DFT results

formula & functional & work of separation (WoS) [J m⁻²] & interface dipole potential [eV] \\
\hline
Pb2ZrTiO6(100) [I4mm] [perovskite (110)]/BAs(110) [F-43m] & r2SCAN+rVV10 & 1.68 & -2.60 \\
TlI(010) [Cmcm]/SiC(111)B [F-43m] & r2SCAN+rVV10 & 0.63 & -0.66 \\